Computed values

TaPt<sub>2</sub> (I4/mmm, #139) by rev-vdW-DF2 → E<sub>f</sub> -0.78 eV atom⁻¹
Zr<sub>6</sub>CN<sub>5</sub> (P-3m1, #164) by PBEsol → E<sub>f</sub> -1.78 eV atom⁻¹